{"formula": "a bilayer of α-In2Se3-type In2S3 (fourfold side down) on α-In2Se3-type In2S3 (fourfold side up) in AcBbA AbBcA stacking", "case": "under a vertical pressure of 2 GPa, sites lettered from the bottom, anions in capitals", "xc": "LDA", "remark": "not checked against measurements; a layer's own planes slip at some shifts, so it may keep its form only by symmetry", "energy (enthalpy) relative to AcBbA BcCaB stacking [meV per unit cell]": 202.01, "distance from the top atomic plane of the lower layer to the bottom atomic plane of the upper layer [Å]": 3.339}
{"formula": "perovskite SrZrO3 with 2 Sc for Zr and 1 O vacancy in 8 formula units", "case": "lowest arrangement found, stress-free, space group Pm, pseudocubic axes a ≤ b ≤ c, single domain at 0 K and fixed strain", "xc": "r2SCAN+rVV10 with PBEsol's Born charges and ε∞", "remark": "this method missed its lab check", "smallest principal value of the zero-frequency dielectric tensor": 25.3, "middle eigenvalue of the static dielectric tensor": 30.9, "ε_static (largest eigenvalue)": 31.7}
{"formula": "one Hf atom on free-standing monolayer 1H-WSe2 with two neighbouring Se vacancies in the upper face", "case": "where it lands from above", "xc": "r2SCAN+rVV10", "remark": "this method missed its lab check", "z coordinate relative to the sheet's mid-plane [Å]": 1.94}
{"formula": "the aqueous cleavage of the Ga-O bond of [Ga(OH)3-OSi(OH)3]⁻ (a cluster model of a silicate of Ga) by H2O2 (keeping its O-O bond)", "case": "3 further explicit waters, etchant at 1 mol/L, a path on which the metal first binds the new group", "xc": "ωB97M-V/SMD//B3LYP-D4", "remark": "this method missed its lab check; includes the metal's uptake of water; the metal may hold too few waters; forms with a further bridge, which can be much lower, were left out", "electronic energy of the first transition state (Ga–O bond formation with hydrogen transfer) with respect to the isolated reactants [kJ mol⁻¹]": -23.5}
{"formula": "chlorinated monoclinic HfO2(-111), with 2.3 terminal Cl and 6.9 bridging Cl per nm²", "case": "recoil ejection of O from the surface, kick 25° from the outward normal at a random open azimuth to the O atom, which has 3 O-Hf bonds to the surface and lies 2.20 Å below the highest atom, 1.31 nm² cell at 0 K, one trajectory after a recoil of 11.75 eV", "xc": "r2SCAN molecular dynamics", "mag. moment on the O (atomic spheres, 70.94 fs) [μB]": 1.50, "mag. moment on the O (atomic spheres, 87.39 fs) [μB]": 1.54, "mag. moment on the O (atomic spheres, 104.11 fs) [μB]": 1.56}
{"formula": "amorphous Ga-Zn-O with Ga:Zn = 1:5", "case": "Zn atom (bonded to 4 O; 3.46 Å from the defect) at an O vacancy holding one H (charge -1; as H on metal; the missing O was bonded to 2 Ga and 1 Zn; nearest metals Ga at 1.4 Å, Ga at 1.6 Å, Zn at 1.7 Å, Zn at 3.2 Å and Zn at 3.3 Å)", "xc": "r²SCAN", "remark": "not checked against measurements; a learned potential made the glass; it may ionize in a larger cell; metals trap two of the electrons, and in HSE06 such forms are almost never as stable as charge +1; without the cell's charged background, about 0.2 eV higher per unit of positive charge; with the core hole its sign may differ", "Zn 1s binding energy shift without final-state effects, relative to the Zn average in the defect-free film [eV]": 0.01, "Zn 1s binding energy shift in the initial-state approximation, relative to the same atom without the defect [eV]": -0.18}
{"formula": "a-Si3N4 with 4.3 NH2/nm² and 4.3 NH/nm²", "case": "etch step (*N)2(*NH)Si(NH2) + HF(g) → (*N)2SiF(NH2)···*NH2 (HF adding across the Si-N back bond (to *NH), with a neighbouring group of the surface as the proton's relay), at the Si (initially N 1.71/1.71/1.81/1.85 Å), 1.16 nm² cell area", "xc": "transition-state theory on rev-vdW-DF2//r2SCAN+rVV10", "remark": "r2SCAN+rVV10 missed its lab check on barriers; a higher saddle may lie on the way; its edge-sharing tetrahedra may be unusually reactive; one patch of a glass that a learned potential made; one site of one small amorphous model; the saddle covers only a later part of the step; the surface is metastable, as it has a lower form", "log₁₀[r(1 Torr, 250 °C)/s⁻¹] for reaction from the gas phase (r per free site)": -3.9, "log₁₀[r(1 Torr, 600 °C)/s⁻¹] for reaction from the gas phase (r per free site)": -1.4, "log10 of the elementary-step rate constant in s⁻¹ from the adsorbed state at T = 25 °C": -12.0, "log10 of the elementary-step rate constant in s⁻¹ from the adsorbed state at T = 250 °C": -1.0, "log10 of the elementary-step rate constant in s⁻¹ from the adsorbed state at T = 600 °C": 4.8}
{"formula": "gaseous GeF(hmds)", "case": "name: (bis(trimethylsilyl)amido)fluorogermanium", "xc": "binary-encounter-Bethe (BEB) theory on G0W0 levels//ωB97X-D3(BJ)", "remark": "this method missed its lab check", "peak electron-impact total ionization cross section (TICS) [Å²]": 32.3}
{"formula": "gas-phase conversion of W(NH2)3Cl2 to W(NH2)4Cl via protonolysis by NH3 with release of HCl", "xc": "transition-state theory with Eckart tunneling on CCSD(T)//ωB97X-D3(BJ)", "remark": "the same calculation in ωB97M-V missed its lab check on rates; strong spin-orbit coupling is left out; its basis overbinds saddles with such heavy atoms, so the barrier is probably too low", "log₁₀ of the rate coefficient in cm³ molecule⁻¹ s⁻¹ at 100 °C in the high-pressure limit": -18.0, "log₁₀ of the rate coefficient in cm³ molecule⁻¹ s⁻¹ at 200 °C in the high-pressure limit": -17.0, "log₁₀ of the rate coefficient in cm³ molecule⁻¹ s⁻¹ at 300 °C in the high-pressure limit": -16.4, "log₁₀ of the rate coefficient in cm³ molecule⁻¹ s⁻¹ at 400 °C in the high-pressure limit": -15.9}
{"formula": "tetragonal P4mm PbTiO3 (001) grown on a SrO-terminated SrRuO3(001) bottom electrode and capped with an Au(001) top electrode, in short circuit", "case": "17 cation layers ending in TiO2, cubic perovskite SrRuO3 and fcc Au coherently strained to the film, ideal abrupt interfaces, single-domain, P ↓ spontaneously reversed from P ↑", "xc": "LDA on r2SCAN+rVV10 geometries", "remark": "the same calculation in HSE06 missed its lab check; the top electrode is strained by up to 5.7%; sensitive to the k-mesh; carriers spilled into the film in r2SCAN+rVV10, so barriers and fields reflect a pinned band edge, not the interface", "electron barrier height for polarization directed away from the interface [eV]": 0.74, "φBn at the interface where P points from the film into the electrode [eV]": -0.30, "depth of the valence-band maximum below the electrode Fermi level (P away from the interface) [eV]": 0.82, "EF − EV at the interface that the polarisation points towards [eV]": 1.86}
{"formula": "amorphous SiO2 slab bearing 1.4 free OH groups per square nanometer", "case": "one impact of a neutral 25 eV Ne atom, at normal incidence, lateral offsets 0.34 Å from O (0.6 Å down from the top) and 1.46 Å from Si (1.2 Å down from the top), surface at 0 K, at F_max on the projectile", "xc": "r2SCAN molecular dynamics", "remark": "one trajectory, not a mean; a learned potential made the glass", "force acting on the projectile [eV/Å]": 41.8, "separation between the projectile and its nearest O neighbour [Å]": 1.34, "height of the topmost host atom minus that of the projectile [Å]": -0.41}
{"formula": "NiSi", "sg": "Pnma", "case": "C-C pair (C off-centre on a vacant Ni site), MnP type structure, 96-site supercell, 5.11 Å apart, on lattice sites 4.08 Å apart, sharing no host neighbours, each C beside 4 Si and 1 Ni", "xc": "r²SCAN", "change in relaxation volume upon pair formation [Å^3]": 0.2, "maximum host-atom displacement [Å]": 0.63, "q_Bader(C), lower of 2 distinct values [e]": -2.54, "q_Bader(C), higher of 2 distinct values [e]": -2.52, "closest C-Si contact [Å]": 1.89, "C displacement from the ideal lattice site (smaller of 2 distinct values) [Å]": 0.90}
{"formula": "clean InAs(110)", "case": "reaction WF6 → WF5* + F* (dissociative adsorption), periodic surface cell, 1.57 nm²", "xc": "transition-state theory on r2SCAN+rVV10", "remark": "this method missed its lab check on barriers", "log10 k_ads→TS (k in s⁻¹) at 300 °C": 4.7, "log10 k_ads→TS (k in s⁻¹) at 400 °C": 5.9}
{"formula": "pristine palladium (111) substrate", "case": "reacted ClF3 (split into Cl (on Pd) and 3 × F (on Pd)), 0.95 nm⁻² coverage", "xc": "r2SCAN on r2SCAN+rVV10 geometries", "remark": "other products may be lower", "surface work function in the presence of the adsorbate [eV]": 6.01}
{"formula": "gaseous GeH3SiH2Cl", "xc": "ωB97X-D3(BJ)", "dipole moment μ [D]": 1.36}
{"formula": "amorphous In-Zn-O with In:Zn = 5:1", "case": "O atom (bonded to 4 In; 3.23 Å from the defect) at an O vacancy (charge 0; the missing O was bonded to 3 In; nearest metals In at 1.8 Å, In at 1.9 Å, In at 2.4 Å, Zn at 3.0 Å and In at 3.8 Å)", "xc": "HSE06 on r2SCAN geometries", "remark": "such values missed their lab check; a learned potential made the glass", "¹⁷O quadrupole coupling constant (C_Q) [MHz]": 1.42}